DFT results

initially bare amorphous InGaZnO4, then modified (added HCl: 12.0 per nm²), recoil ejection of Ga(OH2) from the surface, kick along the outward normal to the group Ga(OH2) as a whole, which has 4 Ga-O bonds to the surface and whose Ga lies 6.90 Å below the highest atom, 1.16 nm² cell at 0 K; r²SCAN (remark: a learned potential made the glass); mean length of its Ga-O bonds to the surface (before the kick) 1.93 Å; Ga-O bond length within the group (before the kick) 1.95 Å; mean O-H bond length within the group (before the kick) 0.99 Å; total Bader charge of the group (before the kick) 2.02 e; Bader charge of the kicked Ga (before the kick) 1.98 e; mean Bader charge of the O bonded to it (before the kick) -1.33 e
rearranged form of bare β-Ga2O3(010), then modified (O replaced by 2 Cl: 0.7 per nm²), recoil ejection of GaCl from the surface, kick along the outward normal to the group GaCl as a whole with ligands that it shared with its neighbours, which has 3 Ga-O and 1 Cl-Ga bonds to the surface and whose Ga lies 0.93 Å below the highest atom, 1.37 nm² cell at 0 K; r²SCAN; mean length of its Ga-O bonds to the surface (before the kick) 1.85 Å; length of its Cl-Ga bond to the surface (before the kick) 2.49 Å; Ga-Cl bond length within the group (before the kick) 2.26 Å; total Bader charge of the group (before the kick) 1.22 e; Bader charge of the kicked Ga (before the kick) 1.78 e; mean Bader charge of the Ga bonded to it (before the kick) 1.90 e